DFT results

## hafnium oxide (Pca2_1), Ti atom occupying a Hf lattice site, net spin moment: 2 μB for charge +2, 1 μB for charge +1
DFT (r2SCAN) results
remark: the same atoms are lower as another defect; one charge would lose its carrier to a band; from an extrapolated curve; such barriers missed their lab check, and real ones can be far lower
classical hole-capture energy barrier from the crossing of the configuration-coordinate curves, initial charge +1: 0.34 eV
Marcus activation energy for hole capture by the defect in charge state +1: 0.35 eV